First-principles data

formula	space group	case	method	strain averaged over the two transverse directions [%]
CsRbGeCl$_4$	I4mm	ε_[110] = +1%, uniaxial	DFT-HSE06	-0.320